DFT results

Crystal	Space group	Method	Result
Sr4Mn3O10	I4/mmm	HSE06 hybrid DFT	calculated bandgap 1.9 eV
BaCa2Rh	Cmcm	r2SCAN meta-GGA	volume 34 Å^3/atom
Ta2NiB3	Fmmm	r2SCAN meta-GGA	Ta-5d N(E_F) per eV per Ta atom 0.26; Ni-3d N(E_F) per eV per Ni atom 0.21; B-2p N(E_F) per eV per B atom 0.050
CaNi2Sb2	C2/m	r2SCAN meta-GGA	Ca-3d N(E_F) per eV per Ca atom 0.27; Ni-3d N(E_F) per eV per Ni atom 0.57; Sb-5s N(E_F) per eV per Sb atom 0.035; Sb-5p N(E_F) per eV per Sb atom 0.33
CsCuPS3	P21/c	r²SCAN+rVV10	m_h* (20° from c*) 1.8 m_0; b-axis hole effective mass 6.9 m_0; effective hole mass along a direction 20° from the a axis 7.2 m_0
Sr2Pd6As	C2/m	r2SCAN meta-GGA	resistivity–mean free path product along the worst axis 23.2 ×10⁻¹⁶ Ω m²
KAg2PSe3S	Cm	r²SCAN+rVV10	zz component of the P electric-field-gradient tensor in its principal axis system 0.64 ×10²¹ V/m²; η_Q(P) 0.36; zz component of the S electric-field-gradient tensor in its principal axis system 18.3 ×10²¹ V/m²; η_Q(S) 0.50; S quadrupolar coupling constant C_Q (absolute value) 30.7 MHz; highest nuclear quadrupole resonance frequency of sulfur 16.0 MHz
Hf2Au6Zn	C2/m	r2SCAN meta-GGA	Zn quadrupolar coupling constant C_Q (absolute value) 2.69 MHz; highest nuclear quadrupole resonance frequency of zinc 0.768 MHz